First-principles data

Crystal; Space group; Case; Method; Result
HfMoInN; P-3m1; -; DFT-r2SCAN; density of electronic states g(E) within roughly 0.2 eV on either side of the Fermi level 0.659 states/eV per atom
NbTa4Mo; P3m1, trigonal; -; HISS; density of electronic states g(E) within roughly 0.2 eV on either side of the Fermi level 0.885 states/eV per atom
ZrIn2Ga; P4/mmm, tetragonal; -; BEEF-vdW; "density of electronic states g(E) within roughly 0.2 eV on either side of the Fermi level 0.405 states/eV per atom; avg. Fermi velocity vF 6.408 10⁵ m/s"
TiRu2Al3; Pm; -; DFT (LDA); density of electronic states g(E) within roughly 0.2 eV on either side of the Fermi level 0.421 states/eV per atom
NiAu2CuSn2; Immm, orthorhombic; pressurized to 4 GPa; DFT-HSE06; density of electronic states g(E) within roughly 0.2 eV on either side of the Fermi level 0.302 states/eV per atom
Ti2Pd3; C2/m, monoclinic; -; DFT-PBEsol; density of electronic states g(E) within roughly 0.2 eV on either side of the Fermi level 1.035 states/eV per atom
ZrMoSe3Te; P3m1; -; r²SCAN+rVV10+SOC; density of electronic states g(E) within roughly 0.2 eV on either side of the Fermi level 0.341 states/eV per atom
HfAlS; P4/nmm, tetragonal; -; rev-vdW-DF2; density of electronic states g(E) within roughly 0.2 eV on either side of the Fermi level 0.340 states/eV per atom